First-principles data

According to DFT-r2SCAN, rhombohedral LaO6RhSr3 (R-3c) has a mean electron effective mass of 4.00 m_e.
At the DFT-r2SCAN level, trigonal Al12Au7Y2 (P-3) shows a colour CIELAB (L*) of 81, a colour CIELAB (a*) of 0.00, a colour CIELAB (b*) of 1 and a colour CIELAB (C*) of 1.
According to r²SCAN+rVV10 shifted to the HSE06 gap, trigonal Br6Li2Os (P-31m) has a refractive index at long wavelengths of 2.26, an electronic permittivity of 5.11, a refractive index at 589 nm of 2.25, a birefringence at long wavelengths of 0.111, a birefringence at 589 nm of 0.315 and an onset of direct absorption at 1 per μm of 1.39 eV.
According to r²SCAN+rVV10 shifted to the HSE06 gap, CsHoCdTe3 (Cmcm) has a refractive index at long wavelengths of 2.53, an electronic permittivity of 6.42, a refractive index at 589 nm of 2.80, a birefringence at long wavelengths of 0.170, a birefringence at 589 nm of 0.258 and an onset of direct absorption at 1 per μm of 2.35 eV.
According to r²SCAN+rVV10, triclinic C8H7N3O4 (P-1) has an elastic constant (C44) of 15.3 GPa, an elastic constant (C55) of 15.2 GPa, an elastic constant (C66) of 14.4 GPa, an elastic constant (C14) of -5.5 GPa, an elastic constant (C15) of -1.9 GPa and an elastic constant (C16) of -8.1 GPa.
According to DFT-r2SCAN, ScCuGa (P-62m) has a states at the Fermi level of 0.32 per eV per atom.
At the DFT-r2SCAN level, tetragonal ordered Hf0.5Ti0.5GeSb (P4mm) shows a states at the Fermi level of 0.36 per eV per atom.
At the DFT-r2SCAN level, tetragonal EuSi2Zn2 (I4/mmm) shows an electrons per atom (filled shells, Si 3p) of 3.4 and a band centre from the Fermi level (filled shells, Si 3p) of -3.80 eV.
At the r²SCAN+rVV10 level, orthorhombic C4H7AsO2S2 (Fdd2) shows an electron mass (along a) of 1.2 m_e, an electron mass (along b) of 3.8 m_e and an electron mass (along c) of 4.1 m_e.
According to DFT-r2SCAN, cubic InRhTiV (F-43m) has an other spins edge below the valence band top of 0.60 eV and an other spins edge above the conduction band bottom of 0.13 eV.
According to DFT-r2SCAN, orthorhombic IrSn3V12 (Pmmm) has a largest spin moment within a sphere of 1.19 μB.
At the DFT-r2SCAN level, orthorhombic ordered Ba1.5Sr1.5MoN4 (P212121) shows an electrons per atom (filled shells, Ba 5p) of 5.9, a band centre from the valence band top (filled shells, Ba 5p) of -11.90 eV, an electrons per atom (filled shells, Mo 4d) of 4.1, a band centre from the valence band top (filled shells, Mo 4d) of -2.93 eV, an electrons per atom (filled shells, N 2p) of 4.4 and a band centre from the valence band top (filled shells, N 2p) of -1.43 eV.
At the DFT-r2SCAN level, hexagonal Ni2Si3 (P63/mmc) shows a colour CIELAB (L*) of 70, a colour CIELAB (a*) of 5, a colour CIELAB (b*) of -9 and a colour CIELAB (C*) of 10.
According to r²SCAN+rVV10, Na3AgU2Te6 (C2/m) has a largest spin moment within a sphere of 2.25 μB.
At the DFT-r2SCAN level, monoclinic CoO8Pb2Pu (P2/m) shows a distance to the next valence band of its spin of 0.08 eV.
At the r²SCAN+rVV10 level, monoclinic BiPaTe4 (P2/m) shows a mean electron effective mass of 4.30 m_e.
At the DFT-r2SCAN level, rhombohedral As2Cu3KLi2 (R-3m) shows a mean electron effective mass of 0.19 m_e.
At the DFT-r2SCAN level, orthorhombic Ga4Se3 (Pnnm) shows an energy above hull of 110 meV/atom, a cohesive energy of 3.19 eV/atom and a density of 5.24 g/cm³.
At the DFT-r2SCAN level, monoclinic AlGa2Y2 (C2/m) (remark: metallic, and in good metals electrons carry most of the heat) shows a bulk over shear modulus of 1.46, a longitudinal sound speed of 5.32 km/s, a transverse sound speed of 3.18 km/s, a mean sound speed of 3.52 km/s, a Debye temperature of 376 K and a minimum lattice thermal conductivity of 0.84 W/(m K).
According to DFT-r2SCAN, Sr2Cu5Zn4 (Fmmm) has a resistivity times mean free path along worst axis of 19.6 ×10⁻¹⁶ Ω m².
At the DFT-r2SCAN level, orthorhombic HfRhSi2 (Cmcm) shows a mean Bader charge (Hf) of 1.65 e, a mean Bader charge (Rh) of -1.65 e and a mean Bader charge (Si) of 0.00 e.
According to r²SCAN+U, orthorhombic ClMn2O4P (Pna21) has an electrons per atom (filled shells, Mn 3d) of 5.2, a band centre from the valence band top (filled shells, Mn 3d) of -2.18 eV, an electrons per atom (filled shells, P 3p) of 1.0, a band centre from the valence band top (filled shells, P 3p) of -6.09 eV, an electrons per atom (filled shells, O 2p) of 5.1 and a band centre from the valence band top (filled shells, O 2p) of -3.88 eV.
According to r²SCAN shifted to the HSE06 gap, triclinic Cs2In2O16Te6 (P-1) has a refractive index at long wavelengths of 1.90, an electronic permittivity of 3.63, a refractive index at 589 nm of 1.95, a birefringence at long wavelengths of 0.135, a birefringence at 589 nm of 0.149 and a Abbe number of 27.
According to r²SCAN+rVV10, RbTmBr4 (C2/c) has a formation energy of -2.1 eV/atom.
At the r²SCAN+U level, tetragonal CrF6Zr (I4/mmm) shows a hole mass (in the ab plane) of 15 m_e and a hole mass (along c) of 1.1 m_e.
According to DFT-r2SCAN, tetragonal BaGeMg2 (P4/nmm) has a states at the Fermi level of 0.21 per eV per atom.
At the r²SCAN+rVV10 level, rhombohedral Br8In3MgTl3 (R-3m) shows an energy above hull of 73 meV/atom, a cohesive energy of 2.86 eV/atom, a density of 4.88 g/cm³ and a formation energy with spin-orbit coupling of -0.914 eV/atom.
According to r²SCAN+rVV10 shifted to the HSE06 gap, triclinic C5H7CdCl2N3O3 (P-1) has an onset of direct absorption at 1 per μm of 3.25 eV, a calculated onset above band gap of 0.02 eV, an onset of direct absorption at 10 per μm of 3.28 eV, a direct absorption at 589 nm of 0.00 per μm and an efficiency of an ideal solar cell 0.5 μm thick by direct absorption of 2.5 %.
At the DFT-r2SCAN level, cubic AgMg2Pd (Fm-3m) shows a colour CIELAB (L*) of 86, a colour CIELAB (a*) of 16, a colour CIELAB (b*) of 9 and a colour CIELAB (C*) of 18.
According to r²SCAN+U+rVV10, triclinic Br4CuLiRb (P-1) has a nearest neighbours (Cu–Br) of 2.37 Å, a nearest neighbours (Li–Br) of 2.56 Å and a nearest neighbours (Rb–Br) of 3.49 Å.
At the DFT-HSE06 level, orthorhombic Ca4N2Te (Cmcm) shows a calculated least direct gap of 1.62 eV, a calculated band gap with spin-orbit coupling of 1.53 eV and a calculated least direct gap with spin-orbit coupling of 1.60 eV.
At the DFT-r2SCAN level, hexagonal Al3Sc4 (P6/mmm) shows a nearest neighbours (Sc–Sc) of 2.65 Å, a nearest neighbours (Al–Al) of 2.74 Å and a nearest neighbours (Sc–Al) of 3.04 Å.